Simulation summary

1. TiAu4 (#12), Cr_Ti, substituted fraction x = 1/6: hybrid DFT (HSE06) substitution energy 0.7 eV
2. Ra2MnF6 (#164), neutral H_i, supercell size: 27 atoms: DFT-PBEsol theoretical largest Eg near the Fermi energy 1.183 eV, theoretical energy of the lowest unoccupied state relative to the highest occupied state 1.183 eV
3. SiTeS (#5): HSE06+D3(BJ) (remark: doubtful: the cell and its end members may not have kept one structure) SiS2–SiTe2 mixing energy (Ibam endmembers as reference) 39.80 meV per atom
4. Mg2Zn5Te7 (#44), neutral V_Te (site 2 of 4), supercell size: 28 atoms: HSEsol theoretical largest Eg near the Fermi energy 2.086 eV, theoretical energy of the lowest unoccupied state relative to the highest occupied state 2.086 eV
5. Ga3NAsSb (Imm2), (010) surface, 7.8 Å film: DFT (LDA) (remark: doubtful: the k-mesh, or the interpolation on it, may be too coarse) near-Fermi-level density of states (DOS, window half-width ≈ 0.2 eV) 0.166 states/eV per atom
6. Pd7Cu4In(001) surface (#2), 19.8 Å thick film: WC work function 4.9 eV
7. Ba2CdP2 (#36): PET-OMAD-S (machine-learned potential) bulk modulus B0 40 GPa
8. HfS2Br2, Te_S (site 2 of 2) in a sheet, substituted fraction x = 1/12: DFT-PBEsol E_vac − E_VBM 5.8 eV
9. Ti2Pd5 (P-1), neutral Pd vacancy (next to 9 Pd and 3 Ti), 28-atom cell: hybrid DFT (HSE06) near-Fermi-level density of states (DOS, window half-width ≈ 0.4 eV) 0.516 states/eV per atom
10. UCoGa5 (#123): hybrid DFT (HSE06) near-Fermi-level density of states (DOS, window half-width ≈ 0.4 eV) 0.438 states/eV per atom
11. Hf3Cu4Si2 (P-62m), (10-10) surface, 21.6 Å film: HSE03 theoretical electronic band gap 0.0 eV
12. Y2ZnGeN4 (Pm), As substituting for N (next to 2 Ge), 1 in 16: hybrid DFT (HSE06) theoretical largest Eg near the Fermi energy 1.970 eV, theoretical energy of the lowest unoccupied state relative to the highest occupied state 1.970 eV
13. IrSn2 (Fm-3m): rev-vdW-DF2 near-Fermi-level density of states (DOS, window half-width ≈ 0.4 eV) 0.452 states/eV per atom
14. SnSi4 (#44), Sb_Sn, substituted fraction x = 1/10: hybrid DFT (HSE06) theoretical largest Eg near the Fermi energy 0.556 eV, theoretical energy of the lowest unoccupied state relative to the highest occupied state 0.000 eV
15. NaPSe3(100) surface (#2), 5.9 Å thick film: SG4 electron affinity χ 3.9 eV
16. Y8Ti, (100)-cut slab, ~10 Å slab cut parallel to {110} of the cubic parent structure, with Sc occupying the outermost Y sites: DFT-PBEsol mean NN distance 3.168 Å, thickness t measured between outermost atomic centres 8.097 Å, minimum distance d_min from a substitution site to any atom in the rest of the slab 3.044 Å
17. Zr2Sn3S5Se5 (#8), two-dimensional crystal, 1 layer thick: DFT (r2SCAN) E_vac − E_VBM 6.3 eV
18. Ta3MoW2Al2 (#107): hybrid DFT (HSE06) near-Fermi-level density of states (DOS, window half-width ≈ 0.4 eV) 0.452 states/eV per atom, polycrystalline shear modulus in the Voigt-Reuss-Hill approximation 88.04 GPa, modulus of elasticity (Hill average) 232.9 GPa, Γ-point frequency of the computational cell's topmost phonon branch 320.4 cm^-1, Ta2WAl–Mo2WAl mixing energy (P4/mmm endmembers as reference) 17.20 meV per atom, Poisson's ratio (Voigt–Reuss–Hill average) 0.323
19. FePd2Au(110) surface (#123), 3.9 Å thick film: DFT (r2SCAN) theoretical electronic band gap 0.0 eV
20. BaCaCuO3(100) surface (#12), 6.2 Å thick film: DFT (r2SCAN) (remark: doubtful) work function 1.9 eV
21. La10Sn3Sb3 (P-62m), neutral Sn vacancy, 32-atom cell, from the pure elements: DFT (r2SCAN) E_f 3.3 eV
22. As2SSe2 (C2/m), Te substituting for Se (3-fold site), 1 in 12: r2SCAN+D3(BJ)-ATM theoretical largest Eg near the Fermi energy 0.709 eV, theoretical energy of the lowest unoccupied state relative to the highest occupied state 0.709 eV; vs measured: undoped As2SSe2 (amorphous): optical gap = 1.94 eV
23. Hf2CoN2 (I4/mmm): DFT (r2SCAN) (remark: without LO-TO splitting) highest optical phonon frequency at Γ 664 cm^-1
24. Mo3VSe7Te (#8): HSE12 near-Fermi-level density of states (DOS, window half-width ≈ 0.4 eV) 0.279 states/eV per atom
25. Ga3Al3P4As2 (#8), neutral V_Ga (site 3 of 3), supercell size: 36 atoms: DFT (r2SCAN) (remark: doubtful: the moment doesn't fit the electron count, so bands are partly filled on this k-mesh) cell spin magnetic moment 1.222 Bohr magnetons, max. atomic spin moment ms 0.361 Bohr magnetons
26. Mg2Au2Ag (#127), In_Ag, substituted fraction x = 1/8: HISS near-Fermi-level density of states (DOS, window half-width ≈ 0.4 eV) 0.253 states/eV per atom
27. trigonal tellurium, neutral V_Te, 27-atom simulation cell, with respect to the elemental phases: DFT (r2SCAN) (remark: doubtful: it includes the strain energy of another functional's geometry) E_f 0.5 eV; vs measured: Te (P3121): vacancy formation energy = 0.8 eV (single crystal, approximate, from quenched-in acceptor concentration attributed to vacancies, quenching)
28. SrCuZn3(100) surface (#63), 9.0 Å thick film: DFT-PBEsol work function 3.6 eV
29. ZrNbNO3 (#4): DFT-PBEsol theoretical largest Eg near the Fermi energy 2.511 eV, theoretical energy of the lowest unoccupied state relative to the highest occupied state 2.511 eV
30. Sn7SiGe8 (#1), As_Ge (site 2 of 8), substituted fraction x = 1/16: DFT (r2SCAN) unit cell dimension a 4.304 Å, lattice parameter b 7.422 Å, unit-cell parameter c 14.63 Å, mean distance between the dopant and its 4 nearest neighbours 2.690 Å, per-atom volume change ΔV/V0 0.506 %
31. SiSe (Cmc21), sheet, 1 layer: DFT (LDA) electron band mass 0.61 m_0
32. Fr2ScTlBr6 (#225): DFT (r2SCAN) unit cell dimension a 11.64 Å